Computed values

Formula	Symmetry	Case	Method	Remark	net spin magnetization integrated over the cell [μB]	Largest local spin magnetic moment μ$_{spin}$ [μB]
BaMnCO3F2	P63/m	N substituting for O, 1 in 18	DFT-PBEsol	-	29	4.206
monoclinic Cu$_{2}$B$_{2}$S$_{3}$Se	C2, no. 5	Pd at the Cu position (PdCu), 1 in every 8 substituted	optPBE-vdW	doubtful: the moment doesn't fit the electron count, so bands are partly filled on this k-mesh	0.888	0.351
In3Ga2Al3N8	Cmm2	Zn substituting for Ga (site 2 of 2), 1 in 4	DFT-PBEsol	doubtful	0.330	0.084
wadsleyite (magnesium orthosilicate)	Imma, no. 74	Sb at the Si position (SbSi), 1 in every 4 substituted	TASK	-	0.995	0.258